DFT results

compound & system & theory & remark & shortest O–La bond length [Å] & O-La bond length (max) [Å] & surface–adsorbate O–Mo bond length [Å] \\
\hline
unfunctionalized (0001) face of hexagonal La$_{2}$O$_{3}$ & surface O atom (bonded to 3 La, and to Mo of the adsorbate; 0.1 Å below the adsorbate-free surface's top heavy atom) beside the adsorbed product of the step MoO2Cl2 → MoO2Cl* + Cl*, coverage 0.83 per nm² & r²SCAN+rVV10 & the product may have lower forms & 2.35 & 2.36 & 2.22 \\